Computed values

trigonal ordered MoS0.5SeTe0.5 [P3m1], P3m1 chemical order, 4% hetero-pairs; DFT-LDA (remark: doubtful: it includes the strain energy of another functional's geometry); relative energy vs. the P3m1 ordering with 31% heteroatomic pairs: -2.493 meV per atom